Calculated properties

1. bare Mo(110), surface Mo atom (bonded to 10 Mo, and to C of the adsorbate; level with the adsorbate-free surface's top heavy atom; one of 5 alike) beside reacted GaMe3 (split into CH3Ga (on Mo) and 2 × CH3 (on Mo)), coverage 0.89 per nm²: RPBE ΔSCF on r²SCAN+rVV10 geometries (remark: its lab check passed, but had no case like this; other products may be lower) binding energy E$_{b}$ of the molybdenum 3d5/2 level with respect to the Fermi energy after calibration to one experimental line 227.73 eV, molybdenum 3d5/2 core-electron binding energy shift (ΔCEBE) from the same level in the substrate -0.17 eV